{"compound": "MoFeRhNi", "space_group": "I-4m2", "system": "(100) surface, 9.1 Å film", "method": "DFT (r2SCAN)", "remark": "doubtful", "magnetization M [μ_B/atom]": 0.66}
{"compound": "scheelite-type ErO₄V", "system": "(001) face, 5.5 Å thick layer", "method": "HISS", "magnetization M [μ_B/atom]": 0.50}
{"compound": "AgMnSe2", "space_group": "P-3m1", "system": "(10-10) surface, 9.8 Å film", "method": "optB88-vdW", "magnetization M [μ_B/atom]": 1.00}
{"compound": "cubic Fe", "space_group": "#225", "system": "(111) face, 7.9 Å thick layer", "method": "DFT (LDA)", "remark": "doubtful", "magnetization M [μ_B/atom]": 0.00}
{"compound": "YIr2O6", "space_group": "P-31m", "system": "(11-20) surface, 5.2 Å film", "method": "DFT (r2SCAN)", "remark": "not the ground state", "magnetization M [μ_B/atom]": 0.33}
{"compound": "tetragonal Fe₂NiPt", "space_group": "#123", "method": "DFT (r2SCAN)", "magnetization M [μ_B/atom]": 1.78}
{"compound": "tetragonal CrN₅Nb₂Ta₂", "space_group": "#107", "system": "(110) face, 4.3 Å thick layer", "method": "DFT (r2SCAN)", "remark": "not the ground state", "magnetization M [μ_B/atom]": 0.23}
{"compound": "tetragonal Fe₅NbV₄", "space_group": "#123", "method": "OFR2", "magnetization M [μ_B/atom]": 0.17}
{"compound": "CrMoCN", "space_group": "P-3m1", "system": "(11-20) surface, 6.9 Å film", "method": "DFT-PBEsol", "magnetization M [μ_B/atom]": 0.13}
{"compound": "rhombohedral Ni₄Zn", "space_group": "#166", "system": "(101̄1) face, 8.6 Å thick layer", "method": "HISS", "remark": "doubtful: the cells may be in different spin or electronic states, so their differences needn't come from the stated change", "magnetization M [μ_B/atom]": 0.72}
{"compound": "orthorhombic BiNi₂O₈Sb", "space_group": "#44", "method": "vdW-DF-C09", "magnetization M [μ_B/atom]": 0.15}
{"compound": "RbK2OsO4", "space_group": "I-4m2", "method": "hybrid DFT (HSE06)", "magnetization M [μ_B/atom]": 0.12}
{"compound": "MgMnRhPt", "system": "(110) film, about 9 Å thick, with Zn for the outermost Mg", "method": "DFT (r2SCAN)", "magnetization M [μ_B/atom]": 1.22}
{"compound": "hexagonal CFeN₂", "space_group": "#194", "method": "DFT (r2SCAN)", "remark": "not the ground state", "magnetization M [μ_B/atom]": 1.00}
{"compound": "VMoS3Se", "space_group": "Cm", "method": "DFT-PBEsol", "magnetization M [μ_B/atom]": 0.11}
{"compound": "Fe₃Sn", "system": "film, in (101̄0) orientation,, t ≈ 9 Å, outermost Sn atoms replaced with Ge", "method": "HSE03", "magnetization M [μ_B/atom]": 2.06}
{"compound": "cubic FeNb", "space_group": "#221", "method": "SCAN", "magnetization M [μ_B/atom]": 0.56}
{"compound": "GdCoB2", "space_group": "Cc", "method": "BEEF-vdW", "magnetization M [μ_B/atom]": 1.75}
{"compound": "monoclinic La₂O₆RhZn", "space_group": "#14", "system": "(010) face, 5.7 Å thick layer", "method": "hybrid DFT (HSE06)", "magnetization M [μ_B/atom]": 0.10}
{"compound": "monoclinic BaO₈Ru₂", "space_group": "#12", "system": "(110) face, 14.1 Å thick layer", "method": "DFT-PBEsol", "magnetization M [μ_B/atom]": 0.18}
{"compound": "rhombohedral MgN₂V", "space_group": "#166", "system": "(101̄0) face, 4.2 Å thick layer", "method": "hybrid DFT (HSE06)", "magnetization M [μ_B/atom]": 0.05}
{"compound": "Co5Pd", "space_group": "P4/mmm", "system": "(110) surface, 5.4 Å film", "method": "WC", "magnetization M [μ_B/atom]": 1.56}
{"compound": "rhombohedral F₆RbRu", "space_group": "#166", "method": "hybrid DFT (HSE06)", "magnetization M [μ_B/atom]": 0.38}
{"compound": "rhombohedral Co₂CuIn₆Ni₆", "space_group": "#148", "method": "DFT-PBEsol", "magnetization M [μ_B/atom]": 0.31}
{"compound": "monoclinic MoS₈SnVW", "space_group": "#8", "method": "rVV10", "magnetization M [μ_B/atom]": 0.09}
{"compound": "monoclinic IrLi₂Na₂O₄", "space_group": "#12", "method": "DFT-PBEsol", "magnetization M [μ_B/atom]": 0.11}
{"compound": "orthorhombic Al₃Fe₆Hf₂Zr", "space_group": "#71", "method": "DFT-PBEsol", "magnetization M [μ_B/atom]": 0.22}
{"compound": "monoclinic Al₃Co₃Cu", "space_group": "#8", "method": "hybrid DFT (HSE06)", "magnetization M [μ_B/atom]": 0.75}
{"compound": "DyAl2Si2", "space_group": "P-3m1", "system": "(10-11) surface, 12.6 Å film", "method": "DFT-PBEsol", "remark": "not the ground state", "magnetization M [μ_B/atom]": 0.91}
{"compound": "hexagonal Au₃Mn", "space_group": "#194", "method": "PBEsol+SOC", "remark": "not the ground state", "magnetization M [μ_B/atom]": 1.08}
{"compound": "BaMn2Ge2", "space_group": "I4/mmm", "system": "(101) surface, 3.8 Å film", "method": "HISS", "magnetization M [μ_B/atom]": 1.60}
{"compound": "tetragonal CoPdPt₄", "space_group": "#123", "method": "DFT-PBEsol", "magnetization M [μ_B/atom]": 0.48}